[DFT-r2SCAN] Sr2Rh3IrSn4 [P-4m2]: electron occupation of the 4d subshell per rhodium atom = 8.6, centroid of the occupied Rh 4d PDOS (EF = 0) = -2.36 eV, electron occupation of the 5d subshell per iridium atom = 8.3, centroid of the occupied Ir 5d PDOS (EF = 0) = -2.58 eV, electron occupation of the 5s subshell per tin atom = 1.4, centroid of the occupied Sn 5s PDOS (EF = 0) = -7.87 eV
[DFT-r2SCAN] Ag2CdGeS4 [I-42m]: electron occupation of the 4d subshell per silver atom = 9.8, occupied Ag 4d band center relative to the valence band maximum = -3.05 eV, electron occupation of the 4d subshell per cadmium atom = 10, occupied Cd 4d band center relative to the valence band maximum = -8.39 eV, electron occupation of the 4s subshell per germanium atom = 1.2, occupied Ge 4s band center relative to the valence band maximum = -10.57 eV
[r²SCAN+rVV10] C17H15BrO [P2_1]: electron occupation of the 4p subshell per bromine atom = 5.0, occupied Br 4p band center relative to the valence band maximum = -2.61 eV
[DFT-r2SCAN] Ti2W3Si4 [P2_1/c]: electron occupation of the 3d subshell per titanium atom = 3.0, centroid of the occupied Ti 3d PDOS (EF = 0) = -2.42 eV, electron occupation of the 5d subshell per tungsten atom = 5.3, centroid of the occupied W 5d PDOS (EF = 0) = -3.47 eV, electron occupation of the 3p subshell per silicon atom = 2.9, centroid of the occupied Si 3p PDOS (EF = 0) = -4.65 eV
[DFT-r2SCAN] La7Pd5In6Ge3 [P-6]: electron occupation of the 5d subshell per lanthanum atom = 2.1, centroid of the occupied La 5d PDOS (EF = 0) = -2.22 eV, electron occupation of the 4f subshell per lanthanum atom = 0.2, centroid of the occupied La 4f PDOS (EF = 0) = -1.63 eV, electron occupation of the 4d subshell per palladium atom = 9.2, centroid of the occupied Pd 4d PDOS (EF = 0) = -3.39 eV
[DFT-r2SCAN] Ti3Rh4Cu [P4/mmm]: electron occupation of the 3d subshell per titanium atom = 2.7, centroid of the occupied Ti 3d PDOS (EF = 0) = -3.11 eV, electron occupation of the 4d subshell per rhodium atom = 8.3, centroid of the occupied Rh 4d PDOS (EF = 0) = -3.51 eV, electron occupation of the 3d subshell per copper atom = 9.7, centroid of the occupied Cu 3d PDOS (EF = 0) = -2.64 eV
[DFT-r2SCAN] Sc2MnGeSi [C2/m]: electron occupation of the 3d subshell per scandium atom = 1.9, centroid of the occupied Sc 3d PDOS (EF = 0) = -1.98 eV, electron occupation of the 3d subshell per manganese atom = 5.7, centroid of the occupied Mn 3d PDOS (EF = 0) = -2.82 eV, electron occupation of the 4s subshell per germanium atom = 1.4, centroid of the occupied Ge 4s PDOS (EF = 0) = -9.05 eV
[DFT-r2SCAN] Mg12InSn3 [P4/mmm]: electron occupation of the 5s subshell per indium atom = 1.7, centroid of the occupied In 5s PDOS (EF = 0) = -5.59 eV, electron occupation of the 5p subshell per indium atom = 3.6, centroid of the occupied In 5p PDOS (EF = 0) = -2.44 eV, electron occupation of the 5s subshell per tin atom = 1.8, centroid of the occupied Sn 5s PDOS (EF = 0) = -7.49 eV
[DFT-r2SCAN] K2Al2O(OH)6 [Aea2]: electron occupation of the 3p subshell per potassium atom = 6.0, occupied K 3p band center relative to the valence band maximum = -10.90 eV, electron occupation of the 3p subshell per aluminum atom = 0.7, occupied Al 3p band center relative to the valence band maximum = -2.89 eV, electron occupation of the 2p subshell per oxygen atom = 5.2, occupied O 2p band center relative to the valence band maximum = -1.98 eV
[r²SCAN+rVV10] C11H16N2O5S [P-1]: electron occupation of the 2p subshell per carbon atom = 2.8, occupied C 2p band center relative to the valence band maximum = -4.88 eV, electron occupation of the 1s subshell per hydrogen atom = 0.6, occupied H 1s band center relative to the valence band maximum = -5.40 eV, electron occupation of the 2p subshell per oxygen atom = 4.6, occupied O 2p band center relative to the valence band maximum = -3.34 eV
[r²SCAN+U] Ag3PuF8 [C2/m]: electron occupation of the 2p subshell per fluorine atom = 5.6, centroid of the occupied F 2p PDOS (EF = 0) = -3.90 eV
[r²SCAN+rVV10] Na4LiBi5 [P4/mmm]: electron occupation of the 6s subshell per bismuth atom = 1.9, centroid of the occupied Bi 6s PDOS (EF = 0) = -10.67 eV, electron occupation of the 6p subshell per bismuth atom = 3.7, centroid of the occupied Bi 6p PDOS (EF = 0) = -2.22 eV
[DFT-r2SCAN] Hf6Co2Pt [Immm]: electron occupation of the 5d subshell per hafnium atom = 3.0, centroid of the occupied Hf 5d PDOS (EF = 0) = -2.16 eV, electron occupation of the 3d subshell per cobalt atom = 7.9, centroid of the occupied Co 3d PDOS (EF = 0) = -2.21 eV, electron occupation of the 5d subshell per platinum atom = 8.8, centroid of the occupied Pt 5d PDOS (EF = 0) = -4.18 eV
[r²SCAN+U] SrCuCr2O8 [P-1]: electron occupation of the 3d subshell per copper atom = 9.1, occupied Cu 3d band center relative to the valence band maximum = -3.16 eV, electron occupation of the 3d subshell per chromium atom = 3.9, occupied Cr 3d band center relative to the valence band maximum = -3.98 eV, electron occupation of the 2p subshell per oxygen atom = 4.7, occupied O 2p band center relative to the valence band maximum = -2.52 eV
[r²SCAN+rVV10] Tl2HfI4Cl2 [C2/m]: electron occupation of the 6s subshell per thallium atom = 2.0, occupied Tl 6s band center relative to the valence band maximum = -4.06 eV, electron occupation of the 6p subshell per thallium atom = 0.8, electron occupation of the 5d subshell per hafnium atom = 2.6, electron occupation of the 5p subshell per iodine atom = 5.2, occupied I 5p band center relative to the valence band maximum = -1.44 eV
[r²SCAN+rVV10] C20H16N4O16Yb2 [P-1]: electron occupation of the 2p subshell per nitrogen atom = 3.7, occupied N 2p band center relative to the valence band maximum = -5.05 eV, electron occupation of the 1s subshell per hydrogen atom = 0.5, occupied H 1s band center relative to the valence band maximum = -6.90 eV, electron occupation of the 5d subshell per ytterbium atom = 1.1, occupied Yb 5d band center relative to the valence band maximum = -4.74 eV